Calculated properties

a free-standing (101) film of 4 cation layers cut from tetragonal (P42/nmc) Hf0.5Zr0.5O2 (indexed on a 3.6 × 3.6 × 5.2 Å cell, Hf and Zr in alternate planes, bare) was studied in one-shot HSE06 on r2SCAN+rVV10 orbitals and geometries (remark: not checked against measurements), where its surface energy (mean of both faces) equals 1.2 J/m2, its energy relative to the bulk monoclinic (P21/c) phase equals 540.1 meV per cation and its energy of the crystal that it was cut from relative to the bulk monoclinic (P21/c) phase equals 125.9 meV per cation.

Within r2SCAN+rVV10, a substrate-free ultrathin HfO2 film (polar orthorhombic Pmn21 parent phase, (110) orientation, 5 cation layers) (indexed on a 3.4 × 5.1 × 3.8 Å cell, at +1.5% biaxial strain, bare) (remark: not checked against measurements) is found to have a surface energy (mean of both faces, relative to the equally strained crystal) of 1.7 J/m2, an energy relative to the bulk monoclinic (P21/c) phase without strain of 649.9 meV per cation, an energy of the equally strained crystal that it was cut from relative to the bulk monoclinic (P21/c) phase without strain of 127.0 meV per cation and a magnitude of the difference between its faces' vacuum levels of 0.01 eV.

Within r2SCAN+rVV10, a free-standing (011) film of 8 cation layers cut from polar orthorhombic (Pca21) ZrO2 (polar axis c, with 1 × (F⁻ added on the positive face and O replaced by F on the negative face) per 38 Å² cell) (remark: not checked against measurements) is found to have a surface energy (mean of both faces, relative to the crystal and free HF and H2O at 0 K) of 1.1 J/m2, an energy relative to the bulk monoclinic (P21/c) phase and free HF and H2O at 0 K of 365.7 meV per cation, an energy of the crystal that it was cut from relative to the bulk monoclinic (P21/c) phase of 34.8 meV per cation and a vacuum level at the polarization's positive face minus that at its negative face of 1.96 eV.